DFT results

Crystal  Space group  System  Functional  Remark  Result
ordered Cs2Cd0.5Zn0.5Pb  C2/m  Ag replacing Cd (Ag_Cd), 1 in every 4 substituted  HSE06  -  theoretical widest gap in the density of states around EF 0.274 eV; total spin moment ms of the cell 1 μB; highest spin magnetic moment among all atomic sites 0.114 μB
La2RuPd  Fm-3m  (110) surface, 5.0 Å film  r2SCAN+SOC  -  electron work function 2.64 eV
Mg3Au2In2Ge2  Cm  -  MACE-MPA-0 (machine-learned potential)  -  incompressibility 50 GPa
MoAl5  P6_322  W replacing Al (W_Al) (site 3 of 3), 1 in every 30 substituted  SevenNet-l3i5 (machine-learned potential)  -  substitutional energy 0.28 eV
Li2SiS3  Cc  -  SevenNet-0 (machine-learned potential)  -  E_f -1.06 eV/atom
CaPdAs2  Cmcm  -  PET-OMat-S (machine-learned potential)  -  min. optical phonon freq. at Γ (imag. as negative) 50.80 cm^-1
Zr6GeBi2(10-10)  P-62m  13.2-Å-thick slab  LDA  -  electron work function 4.05 eV
CsRbY2Se4  P-6m2  (11-20) surface, 6.3 Å film  HSE06  -  average nearest-neighbor distance ⟨dNN⟩ 2.920 Å; slab thickness between the outermost nuclei 5.482 Å; shortest interatomic distance 2.693 Å
In5GaSb6  C2  -  r2SCAN  -  shortest interatomic distance 2.677 Å
Hf2TiN2O3  Amm2  neutral Hf vacancy (site 1 of 3), 48-atom cell  HSE06  -  mean outward relaxation of the nearest neighbours around the defect 0.185 Å; largest atomic shift in the host crystal 0.352 Å
Ti2Sn  P63/mmc  Sb substituting for Sn, 1 in 12  HSE06  -  substitutional energy -0.14 eV
ordered Sc8Se0.5S0.5  P-62m  -  r2SCAN  -  DOS near EF (about ±0.4 eV) 1.045 states/eV per atom; enthalpy of mixing ΔH_mix from the P-62m end members Sc8Se and Sc8S 1.831 meV per atom
ordered Cd0.6Hg0.4Se0.4Te0.6  Cm  -  evGW@r2SCAN  -  theoretical widest gap in the density of states around EF 0.474 eV; theoretical gap between the highest occupied and lowest unoccupied levels 0.474 eV
WPt2  Immm  -  PBEsol  -  DOS near EF (about ±0.4 eV) 0.515 states/eV per atom
SrCaAuP  Cm  -  LDA (VWN)  doubtful: it includes the strain energy of another functional's geometry  enthalpy of mixing ΔH_mix from the R3m end members Sr2AuP and Ca2AuP 13.23 meV per atom
TiMoVO6  P42nm  -  PBEsol+DMFT  -  largest persistent d-electron local moment in the paramagnet 0.951 μB; max. instantaneous d moment 1.775 μB; mass enhancement m*/m 1.947